Calculated properties

## α-cristobalite-type beryllium fluoride
HSE results
calculated least direct gap: 10.68 eV